First-principles data

| formula | symmetry | method | specific isochoric heat capacity c<sub>v</sub> at T = 298 K [J/(g K)] |
|---|---|---|---|
| triclinic Sr<sub>2</sub>V<sub>2</sub>O<sub>7</sub> (strontium pyrovanadate) | P-1 | DFT-r2SCAN | 0.532 |
| tetragonal CaGaAlSe<sub>4</sub> | P4/nbm | r2SCAN+rVV10 | 0.359 |
| trigonal BaMg<sub>2</sub>P<sub>2</sub> | P-3m1 | r2SCAN+rVV10 | 0.457 |
| monoclinic BaLaBS<sub>4</sub> | P2<sub>1</sub>/m | DFT-r2SCAN | 0.365 |